{"compound": "NaAlSe2", "space_group": "I-42d, No. 122", "system": "+0.8% uniaxial strain along [110]", "method": "HSE06+BSE", "refractive index n at 589 nm with electron-hole interaction": 2.447}
{"compound": "Ta3Nb2Al6", "space_group": "Cmmm, No. 65", "method": "PET-OMAD-S (machine-learned potential)", "formation energy per atom [eV atom⁻¹]": -0.21}
{"compound": "Pd5AuSn3", "space_group": "P63/mcm, No. 193", "method": "SG4", "remark": "doubtful: it includes the strain energy of another functional's geometry", "formation energy per atom [eV atom⁻¹]": -0.54}
{"compound": "C12H12F4CuN2", "space_group": "P-1, No. 2", "method": "r2SCAN+D3(BJ)-ATM", "remark": "doubtful: it includes the strain energy of another functional's geometry", "formation energy per atom [eV atom⁻¹]": -0.43}
{"compound": "Ru4CoIr7", "space_group": "C2, No. 5", "system": "-2.4% uniaxial strain along [010]", "method": "DFT (r2SCAN)", "average volume per atom [Å³/atom]": 13.5}
{"compound": "ordered Cd0.25Zn0.75Se", "space_group": "I-42m, No. 121", "method": "MACE-MPA-0 (machine-learned potential)", "Hill shear modulus [GPa]": 21.21, "VRH Young's modulus [GPa]": 55.90, "C11 [GPa]": 67.25, "C12 [GPa]": 43.29, "C13 [GPa]": 43.26, "C33 [GPa]": 66.46}
{"compound": "SnTi3C2Se2", "space_group": "P3m1", "method": "DFT (LDA)", "D(E) averaged from about 0.2 eV below to about 0.2 eV above EF [states/eV per atom]": 0.401}
{"compound": "Mg4Pb4Te3SSe4", "space_group": "P1", "method": "DFT-PBEsol", "remark": "doubtful", "electron effective mass m* [m_e]": 0.24}